Simulation summary

Q: What does ωB97M-V/SMD//B3LYP-D4 give for the second transition state in the aqueous cleavage of the Hf-O bond of Hf(OSiH3)2(OH)-OSiH3 (a cluster model of a silicate of Hf) by H2O2 (keeping its O-O bond) (3 further explicit waters, etchant at 1 mol/L, a path on which the metal first binds the new group; at this point: 2 H transfers)?
A: The WBI of the Hf–O bond to the leaving group is 0.43, the IAO partial charge of the central Hf is 1.65 e and the net atomic charge of the leaving O from IAO population analysis is -0.93 e.